Calculated properties

crystal & symmetry & functional & volume [Å³ per atom] \\
\hline
ThNiPb & F-43m & DFT (r2SCAN) & 24.2 \\